First-principles data

orthorhombic Sc3Zn4Ga4 (space group Immm) by r2SCAN → states at the Fermi level per eV per atom of its element (Sc 3d) 1.02, states at the Fermi level per eV per atom of its element (Zn 3d) 0.016, states at the Fermi level per eV per atom of its element (Ga 4s) 0.018, states at the Fermi level per eV per atom of its element (Ga 4p) 0.28
tetragonal Mg2PdIn8 (space group P4/mmm) by r2SCAN → permittivity at 633 nm (ε1) -36, permittivity at 633 nm (ε2) 20
hexagonal Ni3InGe2 (space group P6/mmm) by r2SCAN → resistivity times mean free path along worst axis 26.7 ×10⁻¹⁶ Ω m²
cubic WFe4Zn (space group F-43m) by r2SCAN → absorption of a small sphere in water (400 to 700 nm) 11 μm²/μm³, absorption of a small sphere in water (700 to 1350 nm) 3.8 μm²/μm³